Simulation summary

Calculations on Zr3ON (R-3) with r2SCAN yield a shear modulus of 112 GPa and a Young's modulus of 283 GPa. With r2SCAN, we obtain for La3ThSi8 (P6/mmm, hexagonal) a formation energy of -0.66 eV per atom. Calculations on LaBi2 (C2/m) with r2SCAN+rVV10 yield a shear modulus of 26 GPa and a Young's modulus of 68 GPa. Calculations on the InSiTe3 (10-17) surface (R-3, rhombohedral) with r2SCAN+rVV10 yield a surface energy of 0.26 J/m². Calculations on CaMg6Zn3 (P63mc, hexagonal) with r2SCAN yield a calculated band gap of 0.00 eV. Calculations on Ca2Lu3N4 (P-3m1, trigonal) with r2SCAN yield a density of 7.42 g/cm³, an energy above competing phases of 22 meV/atom, a cohesive energy of 5.66 eV/atom and a states at Fermi level of 0.07 per eV per atom. With GW (G₀W₀@r2SCAN), we obtain for CaB2O4 (Pbcn) a calculated band gap of 8.48 eV. With r2SCAN, we obtain for the (102) surface of BeB2S4 (I-4) a surface energy of 0.59 J/m². With r2SCAN, we obtain for the V4N3 (001) surface (I4/mmm, tetragonal) a surface energy of 1.72 J/m². With r2SCAN, we obtain for γ-Mg2SiO4 a net magnetic moment of 0.00 μB per atom. With AMSET without the carriers' screening of phonons (r2SCAN's bands fitted to HSE06's, with spin-orbit coupling), we obtain for LiHf2Co2CuSn2 (R3m, rhombohedral) (temperature: 300, bands: hse06, carriers: holes, doping: 19) a Seebeck coefficient with 10¹⁹ holes per cm³ at 300 K by AMSET of 425 μV/K, a peak power factor with holes at 300 K by AMSET of 92.5 μW/(cm K²), a peak power factor with holes at 300 K by AMSET along the best axis of 105.3 μW/(cm K²), a ratio of the best axis's peak power factor with holes at 300 K by AMSET to the worst axis's at that doping of 1.2 and a peak figure of merit with holes at 300 K for an assumed lattice of 1.15. Calculations on CuZnFe2S4 (I-42m, tetragonal) with r2SCAN yield an energy above competing phases of 48 meV/atom and a states at Fermi level of 0.63 per eV per atom.